Computed values

With DFT-LDA, we obtain for Sr2ZrPbO6 in P4/mmm a conduction-band effective mass of 0.32 m_0.
With GGA-PBE, we obtain for CdZn2In2O6 in R3m a conduction-band effective mass of 0.12 m_0.